DFT-r2SCAN run on B4DyRe (Pbam, No. 55) finished: dNN(B–B) = 1.74 Å, Re–B nearest-neighbor distance = 2.32 Å, Dy–B nearest-neighbor distance = 2.66 Å
r2SCAN+rVV10 run on C11H10N2O5 (P-1, No. 2) finished: C–H nearest-neighbor distance = 1.08 Å, C–O nearest-neighbor distance = 1.21 Å, O–N nearest-neighbor distance = 1.22 Å, C–N nearest-neighbor distance = 1.37 Å, dNN(C–C) = 1.38 Å
DFT-r2SCAN run on AlCaPt2 (P63/mmc, No. 194) finished: Pt–Al nearest-neighbor distance = 2.57 Å, Ca–Pt nearest-neighbor distance = 3.03 Å
DFT-r2SCAN run on Hf2Ni4Sb4Zr (I-42m, No. 121) finished: Ni–Sb nearest-neighbor distance = 2.57 Å, Zr–Ni nearest-neighbor distance = 2.57 Å, Hf–Ni nearest-neighbor distance = 2.58 Å
DFT-r2SCAN run on La2SnZn2 (Cmmm, No. 65) finished: dNN(Zn–Zn) = 2.52 Å, Zn–Sn nearest-neighbor distance = 2.78 Å, dNN(La–La) = 3.16 Å
DFT-r2SCAN run on CoCuSc2 (P4/mmm, No. 123) finished: Sc–Co nearest-neighbor distance = 2.72 Å, Sc–Cu nearest-neighbor distance = 2.81 Å
DFT-r2SCAN run on CuSnF6 (P-1) finished: Cu–F nearest-neighbor distance = 1.93 Å, Sn–F nearest-neighbor distance = 1.94 Å
DFT-r2SCAN run on In5Ti7 (C2/m, No. 12) finished: dNN(Ti–Ti) = 2.86 Å, Ti–In nearest-neighbor distance = 2.89 Å
r2SCAN+rVV10 run on Ba2CdI2O2 (C2/m, No. 12) finished: Cd–O nearest-neighbor distance = 2.05 Å, Ba–O nearest-neighbor distance = 2.57 Å, Cd–I nearest-neighbor distance = 3.35 Å
DFT-r2SCAN run on Co2P2Y (P-3m1, No. 164) finished: Co–P nearest-neighbor distance = 2.17 Å, Y–P nearest-neighbor distance = 2.83 Å
DFT-r2SCAN run on AuPd3Sb8 (R-3, No. 148) finished: Pd–Sb nearest-neighbor distance = 2.69 Å, Au–Sb nearest-neighbor distance = 2.79 Å
DFT-r2SCAN run on Nb3PtV8 (R3m, No. 160) finished: dNN(V–V) = 2.46 Å, Nb–V nearest-neighbor distance = 2.90 Å, V–Pt nearest-neighbor distance = 2.90 Å